First-principles data

Task: estimate the r2SCAN + transition-state theory with r2SCAN vibrations result for interstitial Zr in ZrSi (zirconium monosilicide) (space group Cmcm, #63) (remark: this method missed its lab check on diffusion in compounds; its lowest form is Zr on Si's site plus Si interstitial; a lower path may exist).
Answer: log10(D_defect,b / cm² s⁻¹) at 300 °C -15.4

Task: estimate the LAK on r2SCAN geometries result for an O atom (bonded to 1 In and 3 Zn; to 2 In and 2 Zn without the defect; 3.89 Å from the defect) at interstitial H (charge +1; as a hydroxyl; nearest metals Zn at 2.4 Å, Zn at 2.4 Å, In at 2.6 Å, Zn at 2.8 Å and Zn at 2.9 Å) in amorphous multicomponent oxide with In, Ga and Zn cations in a mole ratio of 3:1:1 (remark: such values missed their lab check; a learned potential made the glass).
Answer: NQCC C_Q for ¹⁷O 4.17 MHz

Q: What does r²SCAN give for MoSi2 (C11b), (114)[1-10] symmetric tilt GB, Mo on Si site (interface area per antisite atom A = 0.81 nm²) (remark: not checked against measurements; the fracture surfaces are metastable; the host has moments that may be an artifact)?
A: The segregation energy at the free surface minus that at the interface per antisite atom (both negative if bound), for the most stable site on either fracture surface is 0.61 eV, the change in the work of separation per unit area, antisite atom at its most stable site on either fracture surface is 0.12 J/m2 and the E_seg,FS (antisite, bulk MoSi2 substitutional site to most stable site on either fracture surface, negative if bound) is -2.55 eV.

Q: What does rev-vdW-DF2 give for the reaction SiI* → I* + Si* on Si-terminated TiSi(210) (axes b < c < a) (remark: this method missed its lab check)?
A: The activation energy (E_a) relative to the adsorbed reactant state is 0.15 eV.

Q: What does LDA give for tetragonal (P42/nmc) HfO2 with Ce on 6.25% of the cation sites (clamped to the polar phase's (111) plane at 0% biaxial strain, in its own lowest orientation, one quasi-random Hf30Ce2O64 cell) (remark: not checked against measurements)?
A: The minimum pseudocubic lattice parameter is 5.024 Å, the intermediate axis length of the pseudocubic unit cell is 5.031 Å and the longest pseudocubic lattice parameter is 5.130 Å.

Q: What does r2SCAN ΔSCF on r2SCAN+rVV10 geometries give for an O atom (bonded to C, and to 2 Ru of the surface) of intact adsorbed HCHO on Ru(0001)-(2×2) with 0.25 ML of O in hcp sites (adsorption density 0.99 nm⁻²) (remark: not checked against measurements)?
A: The O 1s BE shift (after adding the work function of the surface without adsorbates, reference: O attached to C in HCHO vapor) is -3.73 eV, the initial-state O 1s chemical shift referenced to C-bonded O in the free HCHO molecule, after adding the surface's pre-adsorption work function is 1.32 eV and the final-state contribution to the O 1s core-level shift relative to O bonded to C in gas-phase HCHO, with the work function of the adsorbate-free surface added is -5.05 eV.

Q: What does r²SCAN give for an O atom (bonded to 1 In, 1 Ga and 1 Zn at 1.84 to 2.20 Å) in low-density a-InGaZnO4 model with ρ = 5.24 g·cm⁻³ (defect-free quenched configuration #4) (remark: such values missed their lab check; a learned potential made the glass)?
A: The NQCC C_Q for ¹⁷O is 3.78 MHz and the EFG tensor asymmetry is 0.38.

Task: estimate the r2SCAN+rVV10 result for the band of the bend of GeH bonded to three Si (mixed with the bend of GeH bonded to Ge and two Si; 2 modes per cell) at the reacting site before the step Si-H* + MoO2Cl2 → Si-MoO2Cl* + HCl on hydrogen-terminated Si0.5Ge0.5(100) (2×1 reconstruction, one hydrogen atom at each end of every dimer) (simulation cell of 1.2 nm²) (remark: not checked against measurements; this method's intensities are noisy on Si and Ge, and weak ones by twofold or more; one random arrangement of the alloy).
Answer: integrated IR absorption intensity per cell, polarised along the surface normal 0.4 km/mol